Formula, System, Method, Remark, Result
RP-type layered perovskite Sr5Ti4O13, "(001) film at +3% biaxial strain, space group Cmc21, the ideal Ruddlesden-Popper cell's axes a ≤ b, single domain at 0 K and fixed strain", DFT-PBEsol, "the same calculation in r2SCAN+rVV10 missed its lab check; the cell is polar, so this may be a frozen ferroelectric's response", out-of-plane dielectric constant between fields of ±1 MV/cm 31.2; out-of-plane polarization change ΔP⊥ under an applied field of 1 MV/cm 2.67 μC cm⁻²; volumetric energy storage density (ESD) at 1 MV/cm applied across the film thickness 1.34 J/cm³
rutile TiO2 with 2 Al for Ti and 1 O vacancy in 16 formula units, "lowest arrangement found, (001) film at 0% biaxial strain, space group Cm, the ideal rutile cell's axes a ≤ b, single domain at 0 K and fixed strain", DFT-PBEsol, "the same calculation in r2SCAN+rVV10 missed its lab check; functionals disagree on whether it's polar; seems to include a switch that may be irreversible; the cell is polar, so this may be a frozen ferroelectric's response; undoped rutile TiO2 comes out much too soft", out-of-plane dielectric constant between fields of ±1 MV/cm 271; electric-field-induced polarisation at 1 MV/cm along the stiffer of the two film-normal directions 11.88 μC cm⁻²; out-of-plane Wst at 1 MV/cm (stiffer field polarity) 4.97 J/cm³
rutile-type TiO2 with 1 Ca and 2 Ta substituted on the Ti sublattice per 8-formula-unit cell, "lowest arrangement found, stress-free, space group Cm, the ideal rutile cell's axes a ≤ b, single domain at 0 K and fixed strain", DFT-PBEsol, "the same calculation in r2SCAN+rVV10 missed its lab check; the cell is polar, so this may be a frozen ferroelectric's response; undoped rutile TiO2 comes out much too soft", effective dielectric constant along the b axis over a ±1 MV/cm field range 105; polarization change ΔP along b under a field of 1 MV/cm applied in the stiffer sense 9.03 μC cm⁻²; energy stored per unit volume in a 1 MV/cm field along the stiffer of the ±b directions 4.36 J/cm³; induced polarisation along the b axis at 1 MV/cm (softer polarity) 9.34 μC cm⁻²; stored energy density at 1 MV/cm along the b axis for the softer field polarity 4.49 J/cm³
rutile-type TiO2 with 1 Be and 2 Ta substituted on the Ti sublattice per 16-formula-unit cell, "lowest arrangement found, stress-free, space group Cm, the ideal rutile cell's axes a ≤ b, single domain at 0 K and fixed strain", DFT (LDA), "the same calculation in r2SCAN+rVV10 missed its lab check; the rutile cell is partly reconstructed; the rutile cell can't hold a distortion that may lower it; the cell is polar, so this may be a frozen ferroelectric's response; undoped rutile TiO2 comes out much too soft", dielectric constant along c between fields of ±1 MV/cm 156; change in c-axis polarization from 0 to 1 MV/cm 13.68 μC cm⁻²; c-axis energy storage density (ESD) at 1 MV/cm 6.53 J/cm³
perovskite polymorph of LaYbO3, "stress-free, space group Pnma, pseudocubic axes a ≤ b ≤ c, single domain at 0 K and fixed strain", DFT-PBEsol, not checked against measurements, dielectric constant along c between fields of ±1 MV/cm 39.7; change in c-axis polarization from 0 to 1 MV/cm 3.43 μC cm⁻²; c-axis energy storage density (ESD) at 1 MV/cm 1.71 J/cm³
perovskite polymorph of SrTiO3, "(111) film at +3% biaxial strain, space group Cc, pseudocubic axes a ≤ b ≤ c, single domain at 0 K and fixed strain", DFT (LDA), "the same calculation in r2SCAN+rVV10 missed its lab check; seems to include a switch that may be irreversible; the cell is polar, so this may be a frozen ferroelectric's response; omits the quantum motion that keeps real SrTiO3 non-polar", out-of-plane dielectric constant between fields of ±1 MV/cm 178; electric-field-induced polarisation at 1 MV/cm along the stiffer of the two film-normal directions 9.81 μC cm⁻²; out-of-plane Wst at 1 MV/cm (stiffer field polarity) 5.24 J/cm³
anatase-type TiO2 containing 2 interstitial H and 2 Ti-site Sc for every 8 formula units, "lowest arrangement found, stress-free, space group P-1, the ideal anatase cell's axes a ≤ b, single domain at 0 K and fixed strain", r²SCAN+rVV10 with PBEsol's Born charges and ε∞, this method missed its lab check, "effective dielectric constant along the b axis over a ±1 MV/cm field range 45.7; induced polarisation along the b axis at 1 MV/cm 3.95 μC cm⁻²; Wst (1 MV/cm, E ∥ b) 1.95 J/cm³"
8-formula-unit SrTiO3 perovskite supercell with 4 Ba substituted for Sr, "one quasi-random cell, (001) film clamped to the lattice of SrVO3, space group P42mc, pseudocubic axes a ≤ b, single domain at 0 K and fixed strain", DFT-PBEsol, "the same calculation in r2SCAN+rVV10 missed its lab check; for one orientation of the dopants; the cell is polar, so this may be a frozen ferroelectric's response; omits the quantum motion that keeps real SrTiO3 non-polar", out-of-plane dielectric constant between fields of ±1 MV/cm 21.0; electric-field-induced polarisation at 1 MV/cm along the stiffer of the two film-normal directions 1.73 μC cm⁻²; out-of-plane Wst at 1 MV/cm (stiffer field polarity) 0.86 J/cm³
rutile TiO2 with 1 Ta for Ti and 1 N for O in 8 formula units, "lowest arrangement found, stress-free, space group Cm, the ideal rutile cell's axes a ≤ b, single domain at 0 K and fixed strain", r²SCAN+rVV10 with PBEsol's Born charges and ε∞, "this method missed its lab check; the cell is polar, so this may be a frozen ferroelectric's response; undoped rutile TiO2 comes out much too soft", "dielectric constant along c between fields of ±1 MV/cm 161; P(1 MV/cm) − P(0) along c in the stiffer sense 12.56 μC cm⁻²; energy storage density at 1 MV/cm in the stiffer direction along the c axis 5.87 J/cm³; field-induced polarization at 1 MV/cm along c (softer field polarity) 15.70 μC cm⁻²; U_stored (E = 1 MV/cm, E ∥ c, softer polarity) 7.63 J/cm³"
perovskite polymorph of SrSnO3, "(001) film at +2% biaxial strain, space group Pnma, pseudocubic axes a ≤ b, single domain at 0 K and fixed strain", r²SCAN+rVV10 with PBEsol's Born charges and ε∞, not checked against measurements, out-of-plane dielectric constant between fields of ±1 MV/cm 15.7; out-of-plane polarization change ΔP⊥ under an applied field of 1 MV/cm 1.31 μC cm⁻²; volumetric energy storage density (ESD) at 1 MV/cm applied across the film thickness 0.66 J/cm³
8-formula-unit SrTiO3 perovskite supercell with 4 Hf substituted for Ti, "one quasi-random cell, stress-free, space group Cc, pseudocubic axes a ≤ b ≤ c, single domain at 0 K and fixed strain", DFT (LDA), "the same calculation in r2SCAN+rVV10 missed its lab check; seems to include a switch that may be irreversible; the cell is polar, so this may be a frozen ferroelectric's response; its symmetry isn't settled; omits the quantum motion that keeps real SrTiO3 non-polar", large-signal permittivity along a over ±1 MV/cm 115; a-axis polarisation induced by a field of 1 MV/cm in the less polarisable sense 5.66 μC cm⁻²; volumetric energy density on charging to 1 MV cm⁻¹ in the dielectrically stiffer sense along a 2.60 J/cm³; polarization change ΔP along a under 1 MV/cm applied in the dielectrically softer sense 14.51 μC cm⁻²; dielectric energy density under 1 MV/cm applied in the more polarizable sense along a 3.45 J/cm³
rutile-type TiO2 with 2 substitutional Al on the Ti sublattice and 1 vacancy on the O sublattice per 8-formula-unit cell, "lowest arrangement found, (110) film at +2% biaxial strain, space group Cm, the ideal rutile cell's axes a ≤ b, single domain at 0 K and fixed strain", DFT-PBEsol, "the same calculation in r2SCAN+rVV10 missed its lab check; the cell is polar, so this may be a frozen ferroelectric's response; undoped rutile TiO2 comes out much too soft", out-of-plane dielectric constant between fields of ±1 MV/cm 41.1; electric-field-induced polarisation at 1 MV/cm along the stiffer of the two film-normal directions 3.04 μC cm⁻²; out-of-plane Wst at 1 MV/cm (stiffer field polarity) 1.47 J/cm³
rutile TiO2/HfO2 (001) superlattice, "1 and 1 cation planes in turn, stress-free, space group Cmm2, the ideal rutile cell's axes a ≤ b, single domain at 0 K and fixed strain", r²SCAN+rVV10 with PBEsol's Born charges and ε∞, "this method missed its lab check; the cell is polar, so this may be a frozen ferroelectric's response; undoped rutile TiO2 comes out much too soft", "dielectric constant perpendicular to the layers from a finite difference between ±1 MV/cm 30.3; polarization induced by 1 MV/cm (normal to the layers, in the stiffer sense) 2.53 μC/cm²; energy density stored at 1 MV/cm (normal to the layers, in the stiffer sense) 1.26 J/cm³; polarization induced by 1 MV/cm (normal to the layers, in the softer sense) 2.66 μC/cm²; energy density stored at 1 MV/cm (normal to the layers, in the softer sense) 1.34 J/cm³"
"perovskite CaTiO3:La,Ga (2 La_Ca + 2 Ga_Ti per 8 f.u.)", "one quasi-random cell, stress-free, space group Pm, pseudocubic axes a ≤ b ≤ c, single domain at 0 K and fixed strain", r²SCAN+rVV10 with PBEsol's Born charges and ε∞, "this method missed its lab check; the perovskite cell's tilts and polarity may come from its cation order; seems to include a switch that may be irreversible; the cell is polar, so this may be a frozen ferroelectric's response; r2SCAN+rVV10 overestimates undoped CaTiO3's permittivity", effective dielectric constant along the b axis over a ±1 MV/cm field range 124; polarization change ΔP along b under a field of 1 MV/cm applied in the stiffer sense 8.89 μC cm⁻²; energy stored per unit volume in a 1 MV/cm field along the stiffer of the ±b directions 3.44 J/cm³; induced polarisation along the b axis at 1 MV/cm (softer polarity) 12.84 μC cm⁻²; stored energy density at 1 MV/cm along the b axis for the softer field polarity 4.23 J/cm³
8-formula-unit BaTiO3 perovskite supercell with 3 Sn substituted for Ti, "one quasi-random cell, stress-free, space group Cm, pseudocubic axes a ≤ b ≤ c, single domain at 0 K and fixed strain", DFT-PBEsol, "the same calculation in r2SCAN+rVV10 missed its lab check; the cell is polar, so this may be a frozen ferroelectric's response", large-signal permittivity along a over ±1 MV/cm 33.5; a-axis polarisation induced by a field of 1 MV/cm in the less polarisable sense 2.76 μC cm⁻²; volumetric energy density on charging to 1 MV cm⁻¹ in the dielectrically stiffer sense along a 1.36 J/cm³; polarization change ΔP along a under 1 MV/cm applied in the dielectrically softer sense 3.01 μC cm⁻²; dielectric energy density under 1 MV/cm applied in the more polarizable sense along a 1.53 J/cm³
Ge-substituted anatase TiO2 (1 Ge on Ti sites per 16 formula units), "stress-free, space group P-4m2, the ideal anatase cell's axes a ≤ b, single domain at 0 K and fixed strain", DFT (LDA), the same calculation in r2SCAN+rVV10 missed its lab check, "effective dielectric constant along the b axis over a ±1 MV/cm field range 45.6; induced polarisation along the b axis at 1 MV/cm 3.95 μC cm⁻²; Wst (1 MV/cm, E ∥ b) 1.97 J/cm³"